| crystal | system | method | remark | E_seg,min (from a bulk Mo interstitial site, negative if bound) [eV] |
|---|---|---|---|---|
| O at a Σ3(110) twist GB in bcc Mo | one solute per 0.84 nm² of boundary area | RPBE | the same calculation in r2SCAN missed its lab check | -1.27 |
| hydrogen segregated at the Mo(001)∥TiN(001) coincidence interface | one solute atom per 0.79 nm², with TiN strained -0.7% and -0.7% to fit a 8:9 surface-cell match at 45° rotation | DFT-PBEsol | not checked against measurements; an idealized interface, with no sites tried inside the TiN | -0.79 |